First-principles data

Task: estimate the r2SCAN with HSE06 band edges result for a tellurium-on-antimony substitution in IrSb2 (P21/c) (crystallographic site 4e at (0.16, 0.64, 0.32), synthesis conditions most favoring the defect) (remark: further charges may be stable).
Answer: formation energy with Fermi level in mid gap 0.36 eV

Q: What does r2SCAN with HSE06 band edges give for a bromine-on-selenium substitution in Na2Se3 (Pnma) (multiplicity 4, Wyckoff letter c, fractional position 0.02, 0.25, 0.65) (remark: further charges may be stable)?
A: The transition level above valence band (+1/-1) is 0.45 eV and the transition level below conduction band (+1/-1) is 0.95 eV.